First-principles data

crystal; system; functional; remark; net spin moment [μB]
interstitial Mo atom in a-SiOₓ (x = 1.75); for q = +1, averaged over cells with only the lowest-energy site of each counted; r2SCAN meta-GGA; the glass is a bond-switching model; 5